DFT results

Compound, Symmetry, System, Theory, Remark, Result, measured
BeZnTe2, P-4m2, -, r²SCAN+D3(BJ), -, calculated largest spacing between adjacent energy levels near the Fermi level 2.037 eV; calculated occupied-unoccupied gap 2.037 eV, -
ordered Hf0.25Zr0.5Ti0.25N, #99, "Mo-on-Zr substitution (site 1 of 2), 1 out of 8", HSE06, -, electronic density of states near the Fermi level (within about 0.4 eV) 0.274 states/eV per atom, -
Pb7STe6, #2, "neutral Pb vacancy defect (site 2 of 4), relative to the pure elements, supercell of 28 atoms", r2SCAN, -, formation energy E_f 2.29 eV, -
cubic double perovskite Sr2AlNbO6, -, "Pb-on-Al substitution, 1 out of 4", r2SCAN, doubtful, total spin magnetic moment of the cell 0.407 Bohr magnetons; highest spin magnetic moment among all atomic sites 0.083 Bohr magnetons, -
Ti2Cu3Al, #194, "Sn-on-Al substitution, 1 out of 6", AM05, doubtful: it includes the strain energy of another functional's geometry, substitution energy E_sub 0.32 eV, -
SbTeSe, #12, "C-on-Sb substitution, 1 out of 12", r2SCAN, -, a 14.47 Å; b lattice parameter 4.180 Å; unit-cell edge length c 6.880 Å; mean distance between the dopant and its 6 nearest neighbours 2.906 Å; lattice volume change on a per-atom basis -1.021 %, -
ordered GeS0.125Se0.75Te0.125, #1, "neutral Ge vacancy defect (site 4 of 8), relative to the pure elements, supercell of 32 atoms", HSE06, doubtful: it includes the strain energy of another functional's geometry, formation energy E_f 0.11 eV, -
Hf5C3Sn2, #12, -, HSE06, -, electronic density of states near the Fermi level (within about 0.4 eV) 0.226 states/eV per atom, -
MgTiO3, #2, -, HSE06, -, calculated band gap Eg 5.33 eV, MgTiO3 (R-3): band gap = 3.7 eV (298 K)
ZrTiSe4, P2/m, "Nb substituting for Zr, 1 in 4", HSE06+D3(BJ), -, electronic density of states near the Fermi level (within about 0.4 eV) 0.254 states/eV per atom, -
KMnF3, -, "(100)-oriented film, about 9 Å thick, with hydrogen in place of the outermost fluorine", HSE12, -, calculated band gap Eg 4.12 eV, -
GeBi2S2Te2, #160, -, r2SCAN, -, calculated Eg^dir 0.991 eV, -